monoclinic C6H10S2 (No. 14) by DFT-LDA (remark: doubtful) -> average electron effective mass 0.83 m₀
monoclinic Ag4Zn2TiGeS8 (No. 5) by r²SCAN (remark: doubtful) -> average electron effective mass 2.72 m₀